Q: What does r²SCAN+rVV10 give for PbSe [Cmcm]?
A: The energy above the convex hull of competing phases is 35 meV atom⁻¹.

Task: estimate the r2SCAN meta-GGA result for AsLaRhSi2 [I4mm].
Answer: energy above the convex hull of competing phases 187 meV atom⁻¹ and D(EF) 0.29 per eV per atom

Task: estimate the r²SCAN+rVV10 result for CHf2Tl3 [P-3m1].
Answer: energy above the convex hull of competing phases 118 meV atom⁻¹ and D(EF) 0.29 per eV per atom

Task: estimate the r2SCAN meta-GGA result for Heusler Co2SnTa.
Answer: energy above the convex hull of competing phases 88 meV atom⁻¹ and D(EF) 0.25 per eV per atom

Task: estimate the r2SCAN meta-GGA result for rubidium tetrafluoroborate [F-43m].
Answer: energy above the convex hull of competing phases 35 meV atom⁻¹

Q: What does r2SCAN meta-GGA give for BaNiO5Tm2 [P4/mbm]?
A: The energy above the convex hull of competing phases is 14 meV atom⁻¹.

Q: What does r²SCAN+rVV10 give for AgSb2SnTe5 [P3m1]?
A: The energy above the convex hull of competing phases is 71 meV atom⁻¹ and the D(EF) is 0.48 per eV per atom.